DFT (r2SCAN) predicts that HfSc5N5 (C2/m, monoclinic) has a resistivity ρ at 300 K of 19.9 micro-ohm cm.